DFT results

vdW-DF-cx gives ordered NiSe0.5S0.5 [P-6m2, no. 187] an average DOS within approximately ±0.2 eV of the Fermi level of 0.658 states/eV per atom and a Fermi velocity averaged over the Fermi surface of 3.636 10⁵ m/s.

CHGNet 0.3.0 (machine-learned potential) gives intermetallic PdNi [R-3m, no. 166] (+1.5% biaxial strain in the (0001) plane) a strain energy per atom of 5.048 meV/atom and an avg. in-plane stress (+ = tension) of 3.732 GPa.

DFT-PBE predicts that GePbSi14 [P-42m, no. 111] (+1.6% uniaxial strain along [001]) has a strain energy per atom of 1.867 meV/atom and an axial stress under uniaxial loading (tensile positive) of 1.743 GPa.

DFT-PBEsol predicts that marcasite FeTe2 has a unit-cell parameter a of 5.164 Å, a cell length b of 6.156 Å, a c-axis length of 3.834 Å, a D_calc of 8.476 g/cm³ and a mean distance to the closest neighbouring atom of 2.514 Å. As measured, it has a = 5.26 Å (ε, oP6, on the paper's own axes) and a density of 8.07 g/cm³ (marcasite, from X-ray cell).